DFT results

According to HSE06, interstitial H in amorphous In-Sn oxide (In:Sn = 9:1) (remark: a learned potential made the glass; the activation energy is too high, to judge by measurements on In-Ga-Zn oxides) has a std. dev. over samples of the long-range hopping barrier from the deepest site, charge +1 of 0.18 eV.
According to HISS, interstitial H in amorphous Ga-Zn oxide (Ga:Zn = 1:1) (remark: a learned potential made the glass; the activation energy is too high, to judge by measurements) has a std. dev. over samples of the long-range hopping barrier from the deepest site, charge +1 of 0.16 eV.
According to HISS, interstitial hydrogen in amorphous indium gallium zinc oxide (In:Ga:Zn = 5:1:3) (remark: a learned potential made the glass; the activation energy is too high, to judge by measurements) has a std. dev. over samples of the long-range hopping barrier from the deepest site, charge +1 of 0.21 eV.